Computed values

Q: What does transition-state theory on optB88-vdW//r²SCAN+rVV10 give for the reaction O-H* + Hf(OiPr)4 → O-Hf(OiPr)3* + iPrOH (Hf(OiPr)4 = tetraisopropoxohafnium) on a-HfO$_{2}$ with a surface OH coverage of 6.7 per nm² (2.39 nm² cell, gas at 10 Pa) (remark: not checked against measurements; one patch of a glass that a learned potential made)?
A: The E$_{a}$ for desorption of the gaseous product (Arrhenius, 250 °C) is 0.78 eV and the common logarithm of k$_{des}$ in s⁻¹ for the volatile product at 250 °C is 9.9.